First-principles data

Crystal	System	Method	Remark	Si 2p3/2 BE (vs. E_vac of the adsorbate-free surface, one-point calibration to experiment) [eV]	ΔBE(Si 2p3/2) vs. the substrate peak [eV]
bare (0001) face of beta-Si3N4	Si atom (bonded to 4 C) of intact adsorbed SiMe4, surface coverage 0.67 nm⁻²	HSE06 ΔSCF on r2SCAN+rVV10 geometries	its lab check passed, but had no case like this; the surface is metastable, as it has a lower form; at best metastable, as a reacted form is lower	106.70	-0.11